Crystal	Space group	Case	Theory	Result
AgTlTe	Pnma	(010) surface, 4.8 Å film	DFT-LDA	electron affinity 3.47 eV
BaCuP	P63/mmc	neutral Ba vacancy, 24-atom cell	DFT-LDA	mean outward shift of the defect site's first shell of neighbours -0.016 Å; largest shift of a host atom 0.059 Å
BiSbTe2Se	R3m	-	DFT-LDA	energy of mixing from BiSbTe3 and BiSbSe3 in the R3m structure 6.271 meV/atom; shear modulus (Hill average) 27.42 GPa; Young's modulus (Hill average) 68.44 GPa; elastic constant C11 89.47 GPa; elastic constant C12 24.46 GPa; elastic constant C13 31.67 GPa
Ni5Pd2	C2/m	(100)-oriented surface, 12.5 Å slab	DFT-LDA	net moment 0.55 μB/atom
AlP	-	(110) thin film, t ≈ 8 Å, outermost P atoms replaced with N	HSE06 hybrid DFT	ionization energy 5.49 eV
Na3I2Br	P-6m2	(11-20)-oriented surface, 6.5 Å slab	HSE06 hybrid DFT	computed smallest direct gap 4.517 eV
TaCo2Al	P4/mmm	-	DFT (PBE)	density of states within about 0.4 eV of the Fermi level 0.717 states/eV per atom
ordered In0.5Ga0.5Se	Pm	two-dimensional (2D) nanosheet, 2-layer-thick film	rVV10	computed band gap 1.04 eV